At the RPBE level, Si at the (10-12)[1-210] symmetric tilt grain boundary in hcp Ru (1.46 solute atoms per nm²) (remark: the same calculation in r2SCAN missed its lab check) shows a most negative segregation energy among the sites, from the most stable site in bulk Ru (negative = attractive) of -1.00 eV.